HSE run on model 2 of the a-HfO2/a-SiO2 interface with a nearby O vacancy and added H, z = 1.0 Å into amorphous HfO2, with z = 0 at interface 1 (remark: one site in one model; not checked against measurements) finished: binding energy (positive if bound) relative to interstitial H 5.0 Å into the amorphous HfO2 (Fermi level at the CBM of amorphous HfO2) = -1.46 eV